- As dangling bond (backed by two Ga and one Al) with added NH2 near the interface of Al2O3 on As-terminated GaAs(001), bottom As-terminated (001) GaAs/Al2O3 interface #2, site 1.0 Å into GaAs: HSE06 (remark: one site in one model; the passivant also bonds to other atoms) net spin moment (charge state +1) 1 μB, largest Hirshfeld spin of one atom, on As (charge state +1) 0.62 μB
- reaction Cu(dmap)2* → Cu(CH3N(CH3)CH2C(CH3)O)(dmap)* + H* on Al-terminated θ-CuAl2(001) precovered with 2.7 C2H5 per nm², dmap being 1-dimethylamino-2-propoxide, 1.83 nm² cell, dmap: 1-dimethylamino-2-propoxide: harmonic transition-state theory on r2SCAN+rVV10//rev-vdW-DF2 (remark: the same calculation in rev-vdW-DF2 missed its lab check on clean surfaces' barriers; may be too fast, as any rise to the separated fragments isn't counted; further bonds break past the saddle) log10 of the reaction probability per collision from the gas (300 °C, if the layer doesn't block it) 0.0
- pristine Pt(111), ordered monolayer of the carboxylic acid C13H26O2 (R-COOH → RCOO* + ½ H2, R = dodecyl), 3.75 molecules per square nanometre, with 1 in the computational cell: r2SCAN+rVV10 on rev-vdW-DF2 geometries (remark: not checked against measurements) reaction energy per molecule (from the uncoated surface and the gas, negative if favourable) -1.38 eV, work function of the uncoated surface 5.84 eV
- N(CH3)2* dissociation into CH3NCH2* and H* on Si-terminated Mo3Si(110) with 11.8 preadsorbed O atoms per nm², slab area 1.35 × 10⁻¹⁴ cm² per cell: harmonic transition-state theory on rev-vdW-DF2 (remark: this method missed its lab check on clean surfaces' barriers; the surface itself rearranges; the layer has a lower arrangement that the search missed) log10 of the forward rate constant in s⁻¹ (200 °C) 2.7, log10 of the forward rate constant in s⁻¹ (300 °C) 4.4, log10 of the forward rate constant in s⁻¹ (400 °C) 5.6
- tetragonal germanium oxide, Al_i defect, +3 charge state, 1 × 10²⁰ defects per cm³, excluding scattering by free carriers, isotropic average: r2SCAN + T-matrix and Boltzmann transport (remark: this method missed its lab check on dopants that give free carriers; the defect's scattering is probably a little low) lattice thermal conductivity at 300 K (free paths limited by boundaries to 20 nm) 11.0 W/(m K), lattice thermal conductivity at 300 K (free paths limited by boundaries to 100 nm) 16.8 W/(m K), lattice thermal conductivity at 300 K (free paths limited by boundaries to 1000 nm) 24.1 W/(m K)
- wurtzite-structure GaN with 16.7% of its cation sites occupied by In, +3% biaxially strained (0001) film, disorder represented by a single Ga40In8N48 SQS, concerted polarization flip through the flat-layered hexagonal structure: r2SCAN+rVV10 (remark: not checked against measurements) switching barrier 412.1 meV per formula unit, energy of the reversed state relative to the start, with the dopants left in place 0.0 meV per formula unit, spontaneous polarization (half the charge switched along c) 117.7 μC/cm²
- Bi diffusion along the Σ5 (210)[001] symmetric tilt grain boundary in fcc Cu: r2SCAN (remark: this method missed its lab check) migration barrier of the pair of substitutional Bi and a vacancy on Cu sites (along [001]) 1.64 eV, migration barrier of the pair of substitutional Bi and a vacancy on Cu sites (along [1-20]) 1.88 eV
- amorphous mixed oxide of indium, gallium and zinc in the atomic proportions 1:3:2, O atom (bonded to 1 Ga and 2 Zn; to 1 Ga and 3 Zn without the defect; 3.08 Å from the defect) at an O vacancy with one H 3.6 Å away (charge -1; as H on metal; the missing O was bonded to 1 Ga and 3 Zn; the metals nearest to the vacant site are Zn at 1.2 Å, Ga at 1.6 Å, Zn at 2.4 Å, Ga at 3.0 Å and Ga at 3.5 Å): r2SCAN (remark: such values missed their lab check; a learned potential made the glass; metals trap two of the electrons, and in HSE06 such forms are almost never as stable as charge +1) quadrupole coupling C_Q of ¹⁷O 6.10 MHz, field-gradient asymmetry η 0.14
- SiH4(a) → SiH3(a) + H(a) on Si-terminated t-WSi2(112) predosed to a coverage of 16.9 F atoms/nm², slab area 1.24 × 10⁻¹⁴ cm² per cell: harmonic transition-state theory on rev-vdW-DF2 (remark: this method missed its lab check on clean surfaces' barriers; the surface itself rearranges; the layer has a lower arrangement that the search missed; the layer rearranges into a higher form than its reference, and a lower one may exist; may include a further rebuilding of the surface) log10 of the forward rate constant in s⁻¹ (200 °C) -7.7, log10 of the forward rate constant in s⁻¹ (300 °C) -4.5, log10 of the forward rate constant in s⁻¹ (400 °C) -2.3
- amorphous In-Ga oxide (In:Ga = 1:1), Ga atom (neighbours O at 1.84 and 1.92 Å; H at 1.63 Å; nearest metal In at 2.88 Å; 1.63 Å from the defect) with the most spin in its sphere at an O vacancy holding one H (charge 0; as H on metal; the missing O was bonded to 3 In and 1 Ga; nearest metals Ga at 1.7 Å, In at 2.2 Å, In at 2.7 Å, In at 2.8 Å and Ga at 3.5 Å): r2SCAN (remark: a learned potential made the glass; this form is never the stable one in HSE06) net s spin on the atom (in its PAW sphere) 0.110 electrons, net p spin on the atom (in its PAW sphere) 0.118 electrons, net d spin on the atom (in its PAW sphere) 0.007 electrons
- [Mn(C2H6O7P2)(H2O)4]+ in water, octahedral, quintet, ligand bound by 2 phosphoryl O, protonated at alcohol O and phosphoryl O ×2; ligand, in any protonation state: 1-hydroxyethane-1,1-diphosphonate: ωB97M-V/SMD//B3LYP-D4 with 12 explicit outer waters total intrinsic atomic orbital charge on the outer waters 0.54 e
- amorphous mixed oxide of indium, gallium and zinc in the atomic proportions 10:1:1, In atom (with a share of the trapped electrons; neighbours O at 2.11, 2.15, 2.15 and 2.17 Å; nearest metal In at 2.99 Å; 1.99 Å from the defect) at an O vacancy holding one H (charge -1; as H on metal; the missing O was bonded to 4 In; nearest metals In at 2.0 Å, In at 2.0 Å, In at 2.5 Å, In at 2.5 Å and Zn at 3.4 Å): r2SCAN ΔSCF (remark: not checked against measurements; a learned potential made the glass; it may ionize in a larger cell; metals trap two of the electrons, and in HSE06 such forms are almost never as stable as charge +1; without the cell's charged background, about 0.2 eV higher per unit of positive charge) core-level In 3d binding-energy shift (relative to its element's mean in the defect-free film) -0.58 eV
- α-quartz silicon dioxide, S_O-V_O complex, charge -1, spin 1/2, about C1 symmetry, nucleus: Si with 2 O at 1.66 to 1.69 Å, 1 S at 2.15 Å and 1 Si at 2.37 Å, with the most spin: r2SCAN on HSE06 geometries (remark: a lower, rearranged state exists) net spin on the atom (in its Voronoi cell) 0.325 electrons
- Si(100)-2×1 fully terminated by H–Si–Si–H dimers, reaction Si-H* + La(iPrCp)3 → Si-La(iPrCp)2* + iPrCpH (ligand exchange on a hydrogen-ended surface), simulation box cross-sectional area: 1.18 nm2: RPBE//r2SCAN+rVV10 (remark: not checked against measurements) adsorption energy before reaction (negative if bound) 0.46 eV, reaction energy (from the separated reactants to the separated products) 1.00 eV, reaction energy (from the separated reactants to the separated products, at the best site found) 1.35 eV, reaction energy (from the separated reactants to the adsorbed products, before desorption) 2.07 eV, desorption energy of the gaseous product -1.06 eV
- amorphous indium-zinc oxide (1:2 In:Zn), O atom (bonded to 2 In and 2 Zn; to 1 In and 3 Zn without the defect; 2.90 Å from the defect) at interstitial H (charge -1; as a hydroxyl; nearest metals Zn at 2.3 Å, Zn at 2.5 Å, In at 2.6 Å, In at 2.6 Å and In at 2.8 Å): LAK on r2SCAN geometries (remark: such values missed their lab check; a learned potential made the glass; it may ionize in a larger cell; metals trap two of the electrons, and in HSE06 such forms are almost never as stable as charge +1; includes a lasting rearrangement of the glass) quadrupole coupling C_Q of ¹⁷O -2.73 MHz
- amorphous indium-zinc oxide (2:1 In:Zn), O atom (bonded to 4 In at 2.09 to 2.27 Å), non-defective cell, melt-quench realization 4: LAK on r2SCAN geometries (remark: such values missed their lab check; a learned potential made the glass) quadrupole coupling C_Q of ¹⁷O -2.37 MHz
- beta-Si3N4 in P63/m, C on Si's site next to Ge on Si's site, charge -1, spin 1/2, about C1 symmetry, nucleus: N with 2 Si at 1.63 Å, 2.45 Å from the atom with the most spin: r2SCAN on HSE06 geometries (remark: in a test radical the isotropic part was over 25% off the all-electron value) isotropic ¹⁴N hyperfine coupling a 18.5 MHz, axial ¹⁴N hyperfine coupling b (A∥ = a + 2b) 1.39 MHz
- the aqueous cleavage of the Ti-N bond of TiF3-NH2 (a cluster model of the oxidised surface of a nitride of Ti) by HF2⁻, 3 further explicit waters, etchant at 1 mol/L, a path on which the metal first binds the new group: ωB97M-V/SMD//B3LYP-D4 (remark: this method missed its lab check; another path, with a much lower barrier, may be taken instead; the metal has fewer neighbors than in many solids, so may react far more easily than its film; the metal may hold too few waters; ωB97M-V's barriers on metals are below measured ones) gas-phase electronic part of the Gibbs energy barrier at 25 °C -4.8 kJ/mol, continuum solvation part of the Gibbs energy barrier at 25 °C 54.7 kJ/mol, zero-point part of the Gibbs energy barrier at 25 °C -4.5 kJ/mol, thermal enthalpy part of the Gibbs energy barrier at 25 °C 0.1 kJ/mol, entropic (-TΔS) part of the Gibbs energy barrier at 25 °C -0.1 kJ/mol
- zinc-blende GaP in F-43m, Ge on P's site, net spin 1 μB at charge 0 and 0 μB at charge -1: HSE06 (remark: such energies were too low in their lab check) vertical emission energy if radiative (electron capture at charge 0) 1.76 eV, vertical photoionization energy (hole release from charge 0) 0.50 eV
- gas-phase ligand-exchange TS for Pt(CH3)2F4 + Al(CH3)3 → Pt(CH3)3F3 + Al(CH3)2F, singlet pathway: ωB97X-D3(BJ) magnitude of the imaginary frequency 247 cm-1, total Hirshfeld charge on the first reactant's atoms 0.20 e
- near-interfacial oxygen vacancy in the HfSiO4/Si(001) system, 2.9 Å into the amorphous HfSiO4 from interface 2, the lower (001) face of Si against HfSiO4, at a site bonded to 3 Hf, Fermi level at the VBM of Si, against O2 molecules: HSE06 (remark: one site in one model; includes a wider rearrangement of the stack; not converged with the cell's size; a lower structure may be missing; not checked against measurements) formation energy (charge +2) 3.87 eV
- β-gallia in C2/m, Fe_Ga-Sn_Ga complex, charge +1, spin 5/2, on the Ga site with 6 O at a mean 2.00 Å and the Ga site with 6 O at a mean 2.00 Å, about C1 symmetry, nucleus: Fe with 6 O at 1.93 to 2.18 Å, part of the defect and with the most spin: DD-PBE0 on HSE06 geometries net spin on the atom (in its Voronoi cell) 4.316 electrons
- melt-quenched amorphous InGaZnO4 (quench rate 270 K/ps), O atom (bonded to 2 In and 1 Ga; 2.72 Å from the defect) at an O vacancy with one H 4.6 Å away (charge +1; as H on metal; the missing O was bonded to 1 In and 3 Zn; the metals nearest to the vacant site are Zn at 1.9 Å, Zn at 2.3 Å, In at 2.6 Å, Zn at 2.9 Å and Ga at 3.2 Å): r2SCAN (remark: not checked against measurements; a learned potential made the glass; includes a lasting rearrangement of the glass; without the cell's charged background, about 0.2 eV higher per unit of positive charge; with the core hole its sign may differ) initial-state O 1s binding-energy shift (relative to its element's mean in the defect-free film) 0.09 eV, initial-state O 1s binding-energy shift (relative to the same atom without the defect) 0.02 eV
- the reaction MoH2(EtCp)2* → MoH(EtCp)2* + H* on Mo(110) precovered with 9.1 NH per nm², 1.75 nm² cell: rev-vdW-DF2 (remark: the layer has a lower arrangement that the search missed; the barrier may be far too high, as the path may not begin at the reactant's lowest pose) Mo-H distance in the transition state (breaking bond) 2.15 Å, magnitude of the transition state's imaginary frequency (rigid slab) 516 cm-1, net Bader charge on the adsorbate in the transition state -1.61 e, zero-point correction to the forward barrier -0.05 eV